{"formula": "one carbon atom introduced into the amorphous Ta50Si20N30 structure", "case": "avg. over cells, w/o tunneling", "xc": "PBEsol + harmonic transition-state theory on rescaled r2SCAN geometries and vibrations", "remark": "not checked against measurements; a cell of the glass isn't fully settled; the settled glass's own saddles weren't calculated, which makes the barrier unsure; a most stable site has a host atom moved to another place, and a lower one may have been missed; for H in metallic glasses such barriers are mostly above the measured ones; a learned potential made the glass; may be off by several orders of magnitude", "log10 of the diffusivity in m²/s (25 °C)": -50.4, "log10 of the diffusivity in m²/s (100 °C)": -41.6, "log10 of the diffusivity in m²/s (400 °C)": -25.9}
{"formula": "tantalum nitride", "sg": "P-62m", "case": "migration of the He interstitial, slowest axis, ∥ (001) plane", "xc": "r2SCAN + harmonic transition-state theory", "remark": "not checked against measurements; most of the impurity would be trapped at vacancies, so a measured diffusivity would be lower", "log10 of the diffusivity in m²/s (100 °C)": -43.2, "log10 of the diffusivity in m²/s (400 °C)": -26.7, "log10 of the diffusivity in m²/s (800 °C)": -19.1, "activation energy of diffusion (Arrhenius slope at 400 °C) [eV]": 2.72, "log10 of the diffusion prefactor D0 in m²/s (400 °C)": -6.3}
{"formula": "diniobium nitride", "sg": "P-31m", "case": "migration of the Cl interstitial, resting configuration: Cl substituting for N, displaced N atom pushed off its site, minimum-diffusivity direction [001]", "xc": "r2SCAN + harmonic transition-state theory", "remark": "not checked against measurements; the lowest interstitial has a host atom off its site, which may take a high barrier to reach; in the undisturbed crystal it would dissolve less, bind to vacancies more strongly and perhaps move faster; the small cell strains the saddle, raising its energy; most of the impurity would be trapped at vacancies, so a measured diffusivity would be lower; reaching this path from the most stable site may cost more", "log10 of the diffusivity in m²/s (100 °C)": -42.9, "log10 of the diffusivity in m²/s (400 °C)": -26.8, "log10 of the diffusivity in m²/s (800 °C)": -19.3, "activation energy of diffusion (Arrhenius slope at 400 °C) [eV]": 2.68, "log10 of the diffusion prefactor D0 in m²/s (400 °C)": -6.7}
{"formula": "Ru2Al3", "sg": "I4/mmm", "case": "migration of the Ar interstitial, highest-D direction, (001) in-plane", "xc": "RPBE + harmonic transition-state theory on rescaled r2SCAN geometries and vibrations", "remark": "not checked against measurements; the small cell strains the interstitial, raising its energy; the small cell strains the saddle, raising its energy; a lower path may have been missed; most of the impurity would be trapped at vacancies, so a measured diffusivity would be lower", "log10 of the diffusivity in m²/s (100 °C)": -12.8, "log10 of the diffusivity in m²/s (400 °C)": -10.1, "log10 of the diffusivity in m²/s (800 °C)": -8.8, "activation energy of diffusion (Arrhenius slope at 400 °C) [eV]": 0.45, "log10 of the diffusion prefactor D0 in m²/s (400 °C)": -6.7}
{"formula": "titanium", "sg": "P63/mmc", "case": "migration of the Ar interstitial, transport along [001], the axis of lowest mobility", "xc": "RPBE + harmonic transition-state theory on rescaled r2SCAN geometries and vibrations", "remark": "not checked against measurements; most of the impurity would be trapped at vacancies, so a measured diffusivity would be lower", "log10 of the diffusivity in m²/s (100 °C)": -17.6, "log10 of the diffusivity in m²/s (400 °C)": -12.3, "log10 of the diffusivity in m²/s (800 °C)": -9.9, "activation energy of diffusion (Arrhenius slope at 400 °C) [eV]": 0.87, "log10 of the diffusion prefactor D0 in m²/s (400 °C)": -5.8}
{"formula": "HfN", "sg": "Fm-3m", "case": "Br migration by the interstitial mechanism, at rest Br takes a site of N and pushes that atom out", "xc": "r2SCAN+rVV10 + harmonic transition-state theory on rescaled r2SCAN geometries and vibrations", "remark": "not checked against measurements; the small cell strains the interstitial, raising its energy; the small cell strains the saddle, raising its energy; most of the impurity would be trapped at vacancies, so a measured diffusivity would be lower", "log10 of the diffusivity in m²/s (100 °C)": -45.2, "log10 of the diffusivity in m²/s (400 °C)": -28.3, "log10 of the diffusivity in m²/s (800 °C)": -20.4, "activation energy of diffusion (Arrhenius slope at 400 °C) [eV]": 2.81, "log10 of the diffusion prefactor D0 in m²/s (400 °C)": -7.2}
{"formula": "zirconium nitride", "sg": "Fm-3m", "case": "migration of the He interstitial", "xc": "RPBE + harmonic transition-state theory on rescaled r2SCAN geometries and vibrations", "remark": "not checked against measurements; most of the impurity would be trapped at vacancies, so a measured diffusivity would be lower", "log10 of the diffusivity in m²/s (100 °C)": -18.9, "log10 of the diffusivity in m²/s (400 °C)": -13.2, "log10 of the diffusivity in m²/s (800 °C)": -10.6, "activation energy of diffusion (Arrhenius slope at 400 °C) [eV]": 0.94, "log10 of the diffusion prefactor D0 in m²/s (400 °C)": -6.2}
{"formula": "cobalt", "sg": "P63/mmc", "case": "migration of the P interstitial, FM, slowest principal direction, parallel to [001]", "xc": "r2SCAN + harmonic transition-state theory on rescaled RPBE geometries and vibrations", "remark": "not checked against measurements; this functional tends to overestimate metals' moments; most of the impurity would be trapped at vacancies, so a measured diffusivity would be lower", "log10 of the diffusivity in m²/s (100 °C)": -17.9, "log10 of the diffusivity in m²/s (400 °C)": -12.8, "log10 of the diffusivity in m²/s (800 °C)": -10.5, "activation energy of diffusion (Arrhenius slope at 400 °C) [eV]": 0.84, "log10 of the diffusion prefactor D0 in m²/s (400 °C)": -6.5}
{"formula": "molybdenum phosphide", "sg": "P-6m2", "case": "migration of the F interstitial, along the [001] axis of maximum diffusivity", "xc": "PBEsol + harmonic transition-state theory on rescaled r2SCAN geometries and vibrations", "remark": "not checked against measurements", "log10 of the diffusivity in m²/s (100 °C)": -35.4, "log10 of the diffusivity in m²/s (400 °C)": -22.0, "log10 of the diffusivity in m²/s (800 °C)": -15.8, "activation energy of diffusion (Arrhenius slope at 400 °C) [eV]": 2.22, "log10 of the diffusion prefactor D0 in m²/s (400 °C)": -5.4}
{"formula": "an extra F atom in amorphous W64B20N16", "case": "mean over cells, no tunneling", "xc": "RPBE + harmonic transition-state theory on rescaled r2SCAN geometries and vibrations", "remark": "not checked against measurements; a site's energy may be too low, if the glass itself settled; a most stable site has a host atom moved to another place, and a lower one may have been missed; one hop may have a higher saddle; a cell of the glass isn't fully settled; the settled glass's own saddles weren't calculated, which makes the barrier unsure; an unconverged hop may be higher; leaves out a cell with no converged saddle; for H in metallic glasses such barriers are mostly above the measured ones; a learned potential made the glass; may be off by several orders of magnitude", "log10 of the diffusivity in m²/s (25 °C)": -61.2, "log10 of the diffusivity in m²/s (100 °C)": -50.3, "log10 of the diffusivity in m²/s (400 °C)": -31.0}
{"formula": "tantalum", "sg": "Im-3m", "case": "migration of the P interstitial", "xc": "r2SCAN+rVV10 + harmonic transition-state theory on rescaled r2SCAN geometries and vibrations", "remark": "not checked against measurements; most of the impurity would be trapped at vacancies, so a measured diffusivity would be lower", "log10 of the diffusivity in m²/s (100 °C)": -19.4, "log10 of the diffusivity in m²/s (400 °C)": -13.4, "log10 of the diffusivity in m²/s (800 °C)": -10.7, "activation energy of diffusion (Arrhenius slope at 400 °C) [eV]": 0.99, "log10 of the diffusion prefactor D0 in m²/s (400 °C)": -6.0}
{"formula": "titanium carbide", "sg": "Fm-3m", "case": "migration of the Cl interstitial, resting state: Cl_C + kicked-out C", "xc": "r2SCAN+rVV10 + harmonic transition-state theory on rescaled r2SCAN geometries and vibrations", "remark": "not checked against measurements; the lowest interstitial has a host atom off its site, which may take a high barrier to reach; the small cell strains the saddle, raising its energy; a lower path may have been missed; most of the impurity would be trapped at vacancies, so a measured diffusivity would be lower", "log10 of the diffusivity in m²/s (100 °C)": -89.7, "log10 of the diffusivity in m²/s (400 °C)": -52.6, "log10 of the diffusivity in m²/s (800 °C)": -35.4, "activation energy of diffusion (Arrhenius slope at 400 °C) [eV]": 6.16, "log10 of the diffusion prefactor D0 in m²/s (400 °C)": -6.5}
{"formula": "hafnium diboride", "sg": "P6/mmm", "case": "migration of the H interstitial, along [001], the slowest diffusion direction, tunneling neglected", "xc": "r2SCAN + harmonic transition-state theory", "remark": "not checked against measurements", "log10 of the diffusivity in m²/s (100 °C)": -23.8, "log10 of the diffusivity in m²/s (400 °C)": -15.7, "log10 of the diffusivity in m²/s (800 °C)": -12.0, "activation energy of diffusion (Arrhenius slope at 400 °C) [eV]": 1.34, "log10 of the diffusion prefactor D0 in m²/s (400 °C)": -5.7}
{"formula": "palladium silicide", "sg": "P-62m", "case": "migration of the B interstitial, slowest diffusion direction, almost isotropic", "xc": "r2SCAN + harmonic transition-state theory", "remark": "not checked against measurements", "log10 of the diffusivity in m²/s (100 °C)": -23.1, "log10 of the diffusivity in m²/s (400 °C)": -15.7, "log10 of the diffusivity in m²/s (800 °C)": -12.3, "activation energy of diffusion (Arrhenius slope at 400 °C) [eV]": 1.23, "log10 of the diffusion prefactor D0 in m²/s (400 °C)": -6.5}
{"formula": "one boron atom introduced into the amorphous Ta2N structure", "case": "avg. over cells, w/o tunneling", "xc": "RPBE + harmonic transition-state theory on rescaled r2SCAN geometries and vibrations", "remark": "not checked against measurements; a most stable site has a host atom moved to another place, and a lower one may have been missed; an unconverged hop may be higher; a site's energy may be too low, if the glass itself settled; for H in metallic glasses such barriers are mostly above the measured ones; a learned potential made the glass; may be off by several orders of magnitude", "log10 of the diffusivity in m²/s (25 °C)": -58.7, "log10 of the diffusivity in m²/s (100 °C)": -48.2, "log10 of the diffusivity in m²/s (400 °C)": -29.6}
{"formula": "niobium diboride", "sg": "P6/mmm", "case": "migration of the H interstitial, along [001], the slowest diffusion direction, tunneling neglected", "xc": "r2SCAN+rVV10 + harmonic transition-state theory on rescaled r2SCAN geometries and vibrations", "remark": "not checked against measurements; the real crystal is probably full of vacancies, unlike this ideal one; most of the impurity would be trapped at vacancies, so a measured diffusivity would be lower", "log10 of the diffusivity in m²/s (100 °C)": -22.2, "log10 of the diffusivity in m²/s (400 °C)": -14.9, "log10 of the diffusivity in m²/s (800 °C)": -11.5, "activation energy of diffusion (Arrhenius slope at 400 °C) [eV]": 1.22, "log10 of the diffusion prefactor D0 in m²/s (400 °C)": -5.8}